| crystal | space group | theory | least direct gap by evGW0 [eV] | experiment |
|---|---|---|---|---|
| GaLiRb$_{2}$F$_{6}$ | Fm-3m, cubic | evGW0 from PBE | 11.67 | - |
| B1 rubidium chloride | - | evGW0 from r2SCAN | 8.68 | band gap = 8.5 eV (NaCl structure) |
| Ga$_{2}$Ca$_{3}$N$_{4}$ | C2/c, monoclinic | evGW0 from r2SCAN | 3.59 | - |
| NaBC | P6$_{3}$/mmc, hexagonal | evGW0 from PBE | 2.03 | - |
| Ca$_{2}$SCl$_{2}$ | P-3m1, trigonal | evGW0 from r2SCAN | 7.13 | - |